HSE06 predicts that monoclinic GaLiSeS (Cc) has an atomic volume of 21.6 A^3/atom.
Boltzmann equation in r²SCAN+D4 predicts that tetragonal ThLa₂O₄I₂ (I4/mmm) (temperature: 300) has an average κ_L at room temperature (BTE, r2SCAN) of 5.88 W/(m K).
r²SCAN+rVV10 gives cubic HgTh₂Te (Fm3̄m) a magnetic moment of 0.00 μB/atom.
r²SCAN+rVV10 gives orthorhombic TlLiSb₂ (Pmmm) a magnetic moment of 0.00 μB/atom.